Computed values

PBEsol run on Ta-Fe-Rh compound TaFe₂Rh in I4/mmm, on the lattice of CrFe2Rh finished: lowest q = 0 optical phonon frequency ν_opt (minus sign if imaginary) = 170.7 cm⁻¹
N12 run on AgCd₂AlSe₄ (silver cadmium aluminum selenide) in I-42m (remark: doubtful) finished: mean clamped-ion dielectric constant = 7.193, static refractive index n(0) averaged over directions = 2.682
PBEsol run on Fe₃PbGe₂ (iron lead germanide) in P-6m2, on the lattice of Fe3Sn2Pb finished: lowest q = 0 optical phonon frequency ν_opt (minus sign if imaginary) = 83.53 cm⁻¹
PBEsol run on ZrTiZn₂Cu₂In₂ in P-4m2 finished: formation energy from the elements = -0.11 eV/atom
HSEsol run on InAl₇N₅As₃ in Pm finished: calculated energy gap = 0.28 eV
PBEsol run on Sn₄AsIBr₄ in Cm finished: formation energy from the elements = -0.64 eV/atom
PET-MAD-S 1.6 (machine-learned potential) run on Ag-La-Zn-In compound AgLaZnIn₂ in I-4m2 finished: formation energy from the elements = -0.40 eV/atom
r2SCAN run on ZrNiSi (zirconium nickel silicide) in C2/m finished: formation energy from the elements = -0.84 eV/atom
PBEsol run on TiTa3V2N6 in R32, on the lattice of TiTa3Nb2N6 finished: bulk resistivity at room temperature = 49.2 micro-ohm cm
PBEsol run on NaCeS₂ (sodium cerium sulfide) in R-3m, on the lattice of NaCeSe2 finished: highest spin magnetic moment among all atomic sites = 0.939 μ_B
r2SCAN run on Ga₃AlP₂Sb₂ in P3m1, on the lattice of Ga3AlAs2Sb2 (remark: without LO-TO splitting) finished: top zone-centre optical mode = 398 cm⁻¹
MACE-MPA-0 (machine-learned potential) run on K₂H₆SiO₆ in R-3 finished: cell volume per atom = 10.2 Å3/atom
LAK run on Ta-W-Ti compound Ta₂WTi₃ in Amm2 finished: mean density of states in a window of roughly ±0.2 eV centred on EF = 1.205 states/eV per atom
BEEF-vdW run on Rb2AuAgSe2 in C2/m finished: vt (polycrystal) = 1.104 km/s, elastic Debye temperature θD = 108.7 K
r2SCAN run on CsRbO₂ (cesium rubidium oxide) in C222₁ finished: CBM effective mass = 1.13 m₀
mBEEF run on Rb₂ZrClI₃Br₂ in Cm (remark: doubtful: the cell and its end members may not have kept one structure) finished: E_mix (ref. Rb₂ZrClBr₅ and Rb₂ZrClI₅, both I4mm) = -8.853 meV per atom
optB88-vdW run on V-W compound V₃W₂ in Fmmm finished: mean density of states in a window of roughly ±0.4 eV centred on EF = 1.072 states/eV per atom
AM05 run on CdZn₃Te₄ (cadmium zinc telluride) in P3m1 finished: calculated lowest direct band-gap energy E_dir = 0.848 eV
r2SCAN+D3(BJ) run on ScIn₂GaN₄ (scandium indium gallium nitride) in C2/m, +3% biaxial strain in the (010) plane (remark: doubtful) finished: mean clamped-ion dielectric constant = 9.104, static refractive index n(0) averaged over directions = 3.017
r2SCAN run on Nb-Co-Cu compound Nb₂Co₃Cu in R-3m (remark: doubtful: the cells may be in different spin or electronic states, so their differences needn't come from the stated change) finished: formation energy from the elements = 0.06 eV/atom
mBJ run on MgHfO₃ (magnesium hafnium oxide) in R32 (remark: doubtful) finished: hole effective mass (harmonic mean over directions) = 7.888 m₀
HSE06 run on Ca₃SiO₅ in P-43m finished: volumetric mass density = 3.075 g/cm^3, average nearest-neighbor distance = 1.974 angstrom, lattice constant a = 4.977 angstrom, average distance from the Ca site to its 6 nearest neighbors = 2.419 angstrom; vs expt.: Ca3SiO5 (rhombohedral, R3m): density 3.22 g/cm³
HSE12 run on InAl₃BP₅ in R3m finished: calculated lowest direct band-gap energy E_dir = 1.306 eV
SCAN+rVV10 run on BeCdO₂ (beryllium cadmium oxide) in I-42d, -2% uniaxial strain along [100] finished: calculated lowest direct band-gap energy E_dir = 1.964 eV